Simulation summary

- WMoGe2Si2 (#12), neutral W on the Mo site, 36-atom supercell, elemental reference states: r2SCAN meta-GGA (remark: doubtful: it includes the strain energy of another functional's geometry) E_f 0.54 eV
- layered lithium niobite, neutral O interstitial, 32-atom supercell, elemental reference states: TPSS (remark: doubtful: it includes the strain energy of another functional's geometry) E_f 2.54 eV